Simulation summary

AgNCO (Cm, #8)
functional: rev-vdW-DF2
energy relative to the Cmcm ordering: 27.04 meV/atom

Ba₃ScAlO₆ (I4mm, #107)
functional: vdW-DF2
remark: doubtful: it includes the strain energy of another functional's geometry
energy relative to the Cmcm ordering: 40.92 meV/atom